First-principles data

compound; space group; functional; cathode specific energy vs. Na metal [Wh/kg]
Na2NiVF7; Imma; r2SCAN; 755